At the HSE06 level, KRbCdFCl$_{3}$ [No. 44] (remark: doubtful: the cell and its end members may not have kept one structure) shows a mixing enthalpy with respect to Immm Rb$_{2}$CdFCl$_{3}$ and Immm K$_{2}$CdFCl$_{3}$ of 0.789 meV per atom.